Simulation summary

formula; space group; theory; result
CH4N2O; P21212; rVV10; longest distance from O to its first shell of neighbours 1.273 Å
WMo2O8; P-3m1; PBEsol+DMFT; "largest lasting moment of a d shell in the paramagnet 0.125 μB; largest instantaneous moment of a d shell 1.594 μB; mass enhancement of the quasiparticles 1.074"